DFT results

formula  symmetry  theory  result
CaGa2As2  P63/mmc  r2SCAN meta-GGA  band-gap shift per unit pressure 17.6 meV/GPa; theoretical band gap volume deformation potential -1.09 eV; theoretical hydrostatic deformation potential of the lowest direct gap (dE/d ln V) -5.03 eV; inverse volume compressibility 62.1 GPa
KNa$_2$BN$_2$  I4/mmm  r2SCAN meta-GGA  band-gap shift per unit pressure 102 meV/GPa; theoretical band gap volume deformation potential -4.90 eV; theoretical hydrostatic deformation potential of the lowest direct gap (dE/d ln V) -5.14 eV; inverse volume compressibility 48.2 GPa
clinopyroxene-type LiVO$_3$  -  r2SCAN meta-GGA  band-gap shift per unit pressure 9.4 meV/GPa; theoretical band gap volume deformation potential -0.44 eV; theoretical hydrostatic deformation potential of the lowest direct gap (dE/d ln V) -0.01 eV; inverse volume compressibility 47.0 GPa
BaPdS$_2$  Cmcm  r2SCAN+rVV10  band-gap shift per unit pressure -87.5 meV/GPa; theoretical band gap volume deformation potential 4.25 eV; theoretical hydrostatic deformation potential of the lowest direct gap (dE/d ln V) 4.25 eV; inverse volume compressibility 48.6 GPa
CaAgNiF$_6$  C2/c  r2SCAN+U  band-gap shift per unit pressure -36.1 meV/GPa; theoretical band gap volume deformation potential 2.15 eV; theoretical hydrostatic deformation potential of the lowest direct gap (dE/d ln V) 2.24 eV; d(log moment)/d(log volume) 0.06; inverse volume compressibility 59.6 GPa
RbBe$_2$F$_5$  C2  r2SCAN meta-GGA  band-gap shift per unit pressure 247 meV/GPa; theoretical band gap volume deformation potential -4.56 eV; theoretical hydrostatic deformation potential of the lowest direct gap (dE/d ln V) -4.51 eV; inverse volume compressibility 18.5 GPa
Zn$_3$Cr$_4$(PO$_4$)$_6$  P$\bar{1}$  r2SCAN+U  band-gap shift per unit pressure 23.3 meV/GPa; theoretical band gap volume deformation potential -3.32 eV; theoretical hydrostatic deformation potential of the lowest direct gap (dE/d ln V) -3.31 eV; d(log moment)/d(log volume) 0.09; inverse volume compressibility 142 GPa
MgMo2O7  P21/c  r2SCAN meta-GGA  band-gap shift per unit pressure -28.2 meV/GPa; theoretical band gap volume deformation potential 0.71 eV; theoretical hydrostatic deformation potential of the lowest direct gap (dE/d ln V) 0.79 eV; inverse volume compressibility 25.1 GPa